When the band of the symmetric C-H stretch of CH3 bonded to N (5 modes per cell) at the reacting site after the step HfCp(NMe2)3 → Hf(C5H5)(NMe2)2* + NMe2* on Si(100)-p(2×2) (clean, buckled dimers) (in-plane cell area of 1.2 nm²) is calculated with DFT-PBEsol (remark: not checked against measurements; the product may have lower forms), the integrated IR absorption intensity per cell, polarised along the surface normal is 74 km/mol.
When the band of the skeletal bend at CH bonded to two C (the 2nd highest in wavenumber of 3 such; one mode per cell) at the reacting site after the step N-H* + SiPh(OMe)3 → N-SiPh(OMe)2* + MeOH on (0001) face of beta-Si3N4 carrying 6.0 NH2 sites and 6.0 NH sites per nm² (in-plane cell area of 1.5 nm²) is calculated with DFT-PBEsol (remark: not checked against measurements; the product may have lower forms), the integrated IR absorption intensity per cell, polarised along the surface normal is 0.0 km/mol.
We ran DFT-PBEsol on the band of the symmetric C-H stretch of CH3 bonded to C (3 modes per cell) at the reacting site after the step O-H* + Hf(OEt)4 → O-Hf(OEt)3* + EtOH on low-cristobalite SiO2(101) (single-silanol coverage: 4.9 nm⁻²) (in-plane cell area of 1.6 nm²) (remark: not checked against measurements; the product may have lower forms) and found that its integrated IR absorption intensity per cell, polarised along the surface normal is 5.1 km/mol.